DD-r²SCAN run on zinc-blende GaP, H interstitial defect, overall spin moment 1 μB when the defect charge is 0, 0 μB when it is -1, metastable arrangement when it is -1 (remark: one charge is never the lowest (negative U); such barriers missed their lab check, and real ones can be far lower) finished: Marcus barrier for conduction-band electron capture by the 0 charge state = 0.18 eV, nonradiative hole capture barrier in the Marcus approximation, charge state -1 before capture = 1.94 eV
optB88-vdW on rev-vdW-DF2 geometries run on hydroxylated wurtzite ZnO(0001), with 5.6 bridging OH per nm², ordered monolayer of the aminosilane C10H17NSi (O-H* + R-SiMe2(NMe2) → O-SiMe2R* + HNMe2, R = phenyl) (remark: this kind of calculation missed its lab check; the polar slab has an unscreened field; at one density or more, includes a rearrangement of the surface) finished: surface coverage giving the lowest energy per molecule, out of 2.22 and 2.77 = 2.22 molecules/nm²
r²SCAN run on amorphous In-Ga-Zn oxide (In:Ga:Zn = 1:3:2), H atom (of a hydroxyl; nearest O at 0.974 and 2.35 Å; its O has Ga at 1.95 Å (which has 5 O), Ga at 1.99 Å (5 O)) at interstitial H (charge +1; as a hydroxyl; nearest metals Ga at 2.5 Å, Ga at 2.5 Å, Ga at 3.3 Å, Zn at 3.4 Å and Ga at 3.5 Å) (remark: such values missed their lab check, which had only other elements; a learned potential made the glass) finished: electric quadrupole coupling constant C_Q of the ²H nucleus = 0.274 MHz, η_Q = 0.10
ωB97M-V without VV10//ωB97X-D3(BJ) run on gaseous BMe3(OMe2), name: (dimethyl ether)trimethylboron finished: μ = 3.53 D
r²SCAN on r²SCAN+rVV10 geometries run on hydroxyl-terminated α-Al2O3(0001) at a bridging OH coverage of 15.3 nm⁻², adsorbed product of the step O-H* + AlBr3 → O-AlBr2* + HBr, adsorption density 0.73 nm⁻² (remark: the product may have lower forms) finished: E_vac(with adsorbate) − E_vac(without adsorbate) = 1.52 eV
HSE06 run on wurtzite GaN (P63mc), Ca on Ga's site next to Ge on Ga's site, charge +1, spin 1/2, about C1 symmetry, nucleus: Ga with 4 N at 1.93 to 1.95 Å, 3.37 Å from the atom with the most spin (remark: the isotropic part lacks core polarization) finished: principal value of A(⁶⁹Ga) closest to zero = -10.1 MHz, middle principal value of A(⁶⁹Ga) by magnitude = -11.5 MHz, ⁶⁹Ga principal hyperfine coupling constant (largest in magnitude) = -11.9 MHz
DD-RSH-CAM run on ferroelectric orthorhombic ZrO2, Rh incorporated on the Zr sublattice (remark: less sure for a partly filled d or f shell; an unsure finite-size correction; a charge may not be stable) finished: charge-state transition level (4-/5-) referenced to the VBM = 5.52 eV, charge-state transition level (4-/5-) under the CBM = 0.96 eV
PBEsol ΔSCF on r²SCAN+rVV10 geometries run on (2×1)-reconstructed Ge(100) surface with one Ge–SH and one Ge–H per dimer, all Ge–SH on the same side of the row, N atom (in C6H18HfN3; bonded to 2 C and Hf; one of 3 alike) of the adsorbed product of the step S-H* + Hf(NMe2)4 → S-Hf(NMe2)3* + HNMe2, adsorption density 0.78 nm⁻² (remark: not checked against measurements; the product may have lower forms) finished: N 1s CLS vs. the N site with one Hf and 2 C as bonded neighbours in gas-phase TDMAHf = -0.07 eV
transition-state theory on PBEsol run on single Bi adatom at a densely packed step edge of Rh(100) (remark: the same calculation in r2SCAN+rVV10 missed its lab check on barriers) finished: step-down hop rate per path at 25 °C = 2e-10 s⁻¹, step-down hop rate per path at 100 °C = 5.2e-06 s⁻¹, step-down hop rate per path at 250 °C = 0.56 s⁻¹, step-down hop rate per path at 400 °C = 350 s⁻¹
r²SCAN ΔSCF run on amorphous phase of In-Ga-Zn-O with 1:4:1 cation stoichiometry, In atom (with a share of the trapped electrons; neighbours O at 2.10, 2.14, 2.25, 2.34 and 2.59 Å; nearest metal Ga at 2.91 Å; 1.86 Å from the defect) at an O vacancy with one H 2.6 Å away (charge -1; as H on metal; the missing O was bonded to 1 In and 2 Ga; the metals nearest to the vacant site are Ga at 1.4 Å, In at 1.9 Å, Ga at 2.1 Å, Zn at 3.1 Å and Ga at 3.4 Å) (remark: not checked against measurements; a learned potential made the glass; metals trap two of the electrons, and in HSE06 such forms are almost never as stable as charge +1; without the cell's charged background, about 0.2 eV higher per unit of positive charge) finished: In 3d chemical shift in binding energy, referenced to the average of all In sites in the defect-free film = -0.45 eV
HSE06 on r²SCAN geometries run on InP (F-43m), Sn on In's site at the In core of the 30° Shockley partial, Burgers vector 1/6⟨112⟩, line along ⟨110⟩, glide plane (111), core structure: glide set, with its core atoms paired along the line, one defect per 16.7 Å of line (remark: the same calculation in r2SCAN missed its lab check in Si; includes the potential of a charged line, which depends on the cell) finished: binding energy to the dislocation (positive = attractive) at a Fermi level 0.83 eV above the VBM = 0.75 eV, binding energy to the dislocation (positive = attractive) at a Fermi level 1.33 eV above the VBM = 0.75 eV
r²SCAN run on amorphous In-Zn-O with In:Zn = 2:1, O atom (bonded to 4 In at 2.15 to 2.28 Å), defect-free, melt-quenched sample 7 (remark: such values missed their lab check; a learned potential made the glass) finished: nuclear quadrupole coupling constant C_Q of ¹⁷O = 2.28 MHz, η_Q = 0.41
r²SCAN run on hexagonal HfB2 (P6/mmm, No. 191), Os diffusion by exchange with a vacancy, occupying the Hf lattice site, associated with a missing Hf atom finished: Bader charge on Os at the saddle point = -0.26 e, magnetic moment of Os at the transition state = 0 Bohr magnetons, relaxation volume ΔV_rel at the transition state = 0.9 Å³, shortest Os–B separation in the transition-state geometry = 2.27 Å, shortest Os–Hf separation in the transition-state geometry = 2.60 Å
transition-state theory on ωB97M-V//r²SCAN+rVV10 run on Ge(001)-2x1:H, reaction Si3H8(g) + H* → Si2H5* + SiH4(g) (exchange with a surface group; the molecule's Si atom gives one of its own H atoms to the leaving group, and takes the surface's) at a surface Sn atom next to Ge, surface supercell of 2.56 nm² (remark: not checked against measurements; a lower path may exist) finished: log₁₀ of the rate of crossing the barrier from the gas, per free site, in s⁻¹, at p = 1 Torr and T = 300 °C = -9.1, log₁₀ of the rate of crossing the barrier from the gas, per free site, in s⁻¹, at p = 1 Torr and T = 400 °C = -7.5, log₁₀ of the rate of crossing the barrier from the gas, per free site, in s⁻¹, at p = 1 Torr and T = 500 °C = -6.3, log₁₀ of the first-order rate constant for reaction from the adsorbed state, in s⁻¹, at 300 °C = -2.0, log₁₀ of the first-order rate constant for reaction from the adsorbed state, in s⁻¹, at 400 °C = 0.2, log₁₀ of the first-order rate constant for reaction from the adsorbed state, in s⁻¹, at 500 °C = 1.9
r²SCAN run on amorphous In-Zn oxide (In:Zn = 1:2), O atom (bonded to 2 In and 1 Zn; to 3 In and 1 Zn without the defect; 3.14 Å from the defect) at an O vacancy holding one H (charge -1; as H on metal; the missing O was bonded to 3 Zn; nearest metals Zn at 1.7 Å, Zn at 1.7 Å, Zn at 2.8 Å, Zn at 3.1 Å and In at 3.1 Å) (remark: not checked against measurements; a learned potential made the glass; it may ionize in a larger cell; metals trap two of the electrons, and in HSE06 such forms are almost never as stable as charge +1; includes a lasting rearrangement of the glass; without the cell's charged background, about 0.2 eV higher per unit of positive charge; with the core hole its sign may differ) finished: O 1s BE shift (initial state only) vs. mean O BE of the defect-free film = -0.71 eV, change in the atom's initial-state O 1s binding energy on introducing the defect = -0.29 eV
r²SCAN run on amorphous phase of In-Ga-Zn-O with 3:1:2 cation stoichiometry, In atom (bonded to 5 O; to 6 O without the defect; 3.13 Å from the defect) at an O vacancy with one H 2.8 Å away (charge -1; as H on metal; the missing O was bonded to 1 In, 1 Ga and 2 Zn; the metals nearest to the vacant site are Ga at 1.5 Å, In at 1.8 Å, Zn at 2.7 Å, Zn at 2.9 Å and Zn at 3.0 Å) (remark: not checked against measurements; a learned potential made the glass; it may ionize in a larger cell; metals trap two of the electrons, and in HSE06 such forms are almost never as stable as charge +1; without the cell's charged background, about 0.2 eV higher per unit of positive charge; with the core hole its sign may differ) finished: In 1s BE shift (initial state only) vs. mean In BE of the defect-free film = -0.04 eV, change in the atom's initial-state In 1s binding energy on introducing the defect = 0.03 eV
r²SCAN with a full core hole run on amorphous InGaZnO4 (cooled at 3 K/ps), O atom (neighbours Ga at 1.82 Å (which has 4 O), Zn at 2.04 Å (4 O), In at 2.15 Å (5 O); 4.0 Å from the defect) at an O vacancy (charge 0; the missing O was bonded to 2 In and 1 Zn; nearest metals Zn at 1.6 Å, In at 1.9 Å, In at 1.9 Å, Ga at 3.3 Å and Zn at 3.6 Å) (remark: such values missed their lab check; a learned potential made the glass) finished: O K-edge XANES onset shift (same atom, with defect minus without) = -0.25 eV, defect-induced shift of the same atom's O K-edge absorption centroid = -0.05 eV
rev-vdW-DF2 run on TaF5* → TaF4* + F* on Al-terminated Al3Ta(110) with 17.2 Al/nm² preadsorbed, A = 1.4 nm² (remark: this method missed its lab check on clean surfaces' barriers) finished: activation energy (E_a) relative to the adsorbed reactant state = 0.27 eV, E_a,app (from the gas-phase reactant) = -0.60 eV, transition-state energy relative to that on the clean surface, both referenced to the gas phase = 1.50 eV
harmonic transition-state theory on RPBE//rev-vdW-DF2 run on N2H4* → 2 NH2* on O-precovered Ru(10-15) (8.9 O/nm²), A = 1.35 nm² (remark: the layer rearranges into a higher form than its reference, and a lower one may exist; the search may have missed a lower arrangement of the layer) finished: log10 of the forward rate constant in s⁻¹ at 200 °C = 8.2, log10 of the forward rate constant in s⁻¹ at 300 °C = 9.2, log10 of the forward rate constant in s⁻¹ at 400 °C = 9.9, 300 °C reverse rate constant per site at unit coverages, log10(k/s⁻¹) = -8.6
PBEsol ΔSCF on r²SCAN geometries run on 2H-WSe2 (P63/mmc, No. 194), Nb incorporated on the W sublattice neighboring O incorporated on the Se sublattice, 2H polytype, at the measured lattice, charge -1, atom: Nb with 1 O at 2.11 Å and 5 Se at 2.56 to 2.58 Å, part of the defect (remark: such values missed their lab check, which had only other elements) finished: Nb 3d core-level shift with respect to Nb_W in the -1 charge state = 0.25 eV
harmonic transition-state theory on rev-vdW-DF2 run on elementary step SiClN(CH3)2* → N(CH3)2* + SiCl* on Ti5Si3(0001) with mixed Si/Ti termination (remark: this method missed its lab check on barriers; the program warned about an electronic state) finished: log10 of the forward rate constant in s⁻¹ at 200 °C = 1.1, log10 of the forward rate constant in s⁻¹ at 300 °C = 3.4, log10 of the forward rate constant in s⁻¹ at 400 °C = 5.0, 300 °C reverse rate constant per site at unit coverages, log10(k/s⁻¹) = 4.3
r²SCAN run on amorphous Ga-Zn-O with Ga:Zn = 1:1, Zn atom (bonded to 5 O at 1.91 to 2.28 Å), defect-free, melt-quenched sample 6 (remark: such values missed their lab check; a learned potential made the glass; the sign means little, as η is near 1) finished: ⁶⁷Zn quadrupolar coupling constant C_Q = 13.2 MHz, η_Q = 0.92
DD-RSH-CAM run on Al8SbAs7 (F-43m), Si on As's site, an ordered alloy, on the 4b site with 4 Al neighbours at a mean 2.48 Å finished: nearest-neighbour distance d_NN of Si (neighbour: Al), charge -1 = 2.42 Å, Si off-site displacement, q = -1 = 0.01 Å
ωB97M-V/SMD//B3LYP-D4 run on low-k OSG Si-O scission by 2 HF (aqueous, cluster model Si(CH3)(OH)2-OSi(OH)3), associative route in 1 M pre-associated etchant with 3 extra explicit solvent waters (remark: this method missed its lab check; in ωB97M-V/SMD it lies below a neighboring minimum, so is no barrier from that side) finished: G_rel of the second TS (Si–O bond rupture with 2 H transfers, 25 °C, isolated reactants = 0) = 51.6 kJ mol⁻¹
CCSD(T)//ωB97X-D3(BJ) run on the gas-phase dissociative electron attachment e⁻ + Sb(SiMe3)Cl2 → SbCl2⁻ + SiMe3 (remark: not checked against measurements; a ground state's spin is unsure) finished: thermochemical onset at 0 K = 0.65 eV
HSE06 run on monoclinic HfO2, La incorporated on the Hf sublattice neighboring Ta incorporated on the Hf sublattice, charge state +1, total spin 1/2, approximate point group C1 finished: N↑ − N↓ summed over all Hf atoms = -0.03 electrons, N↑ − N↓ summed over all La atoms = 0.02 electrons, N↑ − N↓ summed over all O atoms = 1.01 electrons, N↑ − N↓ summed over all Ta atoms = 0.00 electrons
LAK on r²SCAN geometries run on amorphous phase of In-Ga-Zn-O with 10:1:1 cation stoichiometry, In atom (bonded to 4 O; 3.79 Å from the defect) at interstitial H (charge +1; as a hydroxyl; nearest metals In at 2.4 Å, In at 2.6 Å, In at 2.7 Å, In at 2.8 Å and In at 3.1 Å) (remark: such values missed their lab check, which had only other elements; a learned potential made the glass) finished: QCC C_Q for In-115 = -213 MHz
PBEsol run on cubic Al (Fm-3m, No. 225), randomly placed S atoms on Al sites, N_defects/N_sites = 12.0/100 (remark: the lattice partly rebuilt itself on relaxing; a cell changed shape, which a film might not allow) finished: r.m.s. atomic displacement √⟨u²⟩ relative to the lattice sites = 0.52 Å, maximum principal strain relative to the perfect crystal at equal volume, in any cell, ±2 percentage points = 4.1 %
r²SCAN run on N vacancy near the interface of SiO2 on polar GaN surfaces, 5.9 Å into the GaN from interface 2, the N face, (000-1), of GaN against SiO2, at a site bonded to 4 Ga, Fermi level at the VBM of GaN, against N2 molecules (remark: one site in one model; not checked against measurements) finished: ΔH_f (q = +2) = 1.93 eV, ΔH_f (q = +1) = 1.87 eV, ΔH_f (q = 0) = 4.16 eV, ΔH_f (q = -1) = 6.60 eV
r²SCAN ΔSCF on r²SCAN+rVV10 geometries run on bare Co(0001), surface Co atom (bonded to 9 Co, and to Cl of the adsorbate; 0.1 Å above the adsorbate-free surface's top heavy atom; one of 6 alike) beside the adsorbed product of the step SiH2Cl* → SiH2* + Cl* (earlier: SiH2Cl2 dissociates at its bond to Cl), coverage 1.19 per nm² (remark: its lab check passed, but had no case like this; the product may have lower forms; about the mean of a spin-split line) finished: Co 2p3/2 chemical shift referenced to the substrate's own Co 2p3/2 line = -0.10 eV, Co 2p3/2 core-level shift excluding final-state screening, relative to the same line of the substrate = -0.12 eV, final-state relaxation term in BE(Co 2p3/2) − BE(substrate Co 2p3/2) = 0.02 eV
binary-encounter-Bethe (BEB) theory on G0W0 levels//ωB97X-D3(BJ) run on gaseous CdCl, name: cadmium monochloride (remark: not checked against measurements) finished: peak position of the electron-impact ionization cross section = 68 eV
r²SCAN run on V_O+H complex in a-GaZnO with Ga:Zn = 5:1, q = -1, H–Ga = 1.55 and 2.20 Å, nearest O at 2.56 Å from H (remark: a learned potential made the glass; this method's wavenumbers just missed their lab check) finished: highest H vibrational frequency in the harmonic approximation = 1916 1/cm, net Bader charge of H = -0.41 e